According to DFT-PBE, CuNiCo in Imm2 (+3% (100) biaxial strain, out-of-plane dimension fixed) has a DOS within ~0.2 eV of E$_{F}$ of 1.180 states/eV per atom, a ⟨v$_{F}$⟩ of 2.366 10⁵ m/s, a spin polarisation in the vicinity of the Fermi level of -72.99 % and a maximum spin magnetic moment on a single atom of 1.738 Bohr magnetons.